| formula | space group | method | result |
|---|---|---|---|
| K6MnCl8 | Fm-3m, cubic | PET-OMat-S (machine-learned potential) | VRH shear modulus G 8.80 GPa; E_VRH 22.31 GPa; elastic stiffness constant C11 32.58 GPa; elastic stiffness constant C12 7.77 GPa; elastic stiffness constant C44 6.97 GPa; max. Γ phonon freq. (computed cell) 185.4 1/cm |
| Al3In3SbAs4P | Cm, monoclinic | r2SCAN meta-GGA | VRH shear modulus G 34.76 GPa; E_VRH 88.46 GPa; max. Γ phonon freq. (computed cell) 403.0 1/cm; ΔH_mix relative to In6SbAs4P (Cm) and Al6SbAs4P (Cm) 1.898 meV/atom; Voigt-Reuss-Hill Poisson ratio ν_VRH 0.272; Vickers hardness H_V from an empirical formula 5.249 GPa |